Simulation summary

Compound & Symmetry & Functional & Remark & Formation energy referenced to the P4/mmm phases of NiCu2Zn3 and PdCu2Zn3 [meV/atom] \\
\hline
Ni-Pd-Cu-Zn compound NiPdCu4Zn6 & I4/mmm & GGA-PBEsol & doubtful: the cell and its end members may not have kept one structure & 12.02 \\